Computed values

GAM gives Ra₂YMoO₆ (Fm-3m) (+0.75% isotropic strain within the (001) plane) a volume of 16.0 Å³ per atom.
r2SCAN+D3(BJ) predicts that In₃Ga₄P₆As (R3m) has a volume of 22.6 Å³ per atom.
SCAN+rVV10 predicts that Pt₂Ag (I4/mmm) has a density of states within about 0.2 eV of the Fermi level of 1.092 states/eV per atom and a mean Fermi velocity of 3.591 10⁵ m/s.
GGA-PBEsol gives GdInO₃ (R-3c) a lowest optical phonon at the zone centre (negative if imaginary) of -161.6 cm⁻¹.